DFT results

Q: What does r²SCAN give for L12 CuNi3 (remark: doubtful)?
A: The density of states N(E) averaged over approximately EF ± 0.2 eV is 0.881 states/eV per atom, the average Fermi velocity is 3.555 10⁵ m/s and the spin polarisation near the Fermi level is -64.21 %.

Q: What does PET-OMat-S (machine-learned potential) give for MnSiSb2 in P3m1?
A: The formation energy from the elements is 0.35 eV per atom.